DFT results

Hf2PdPt3Au2 (C222)
functional: r2SCAN+SOC
calculated Eg: 0.0 eV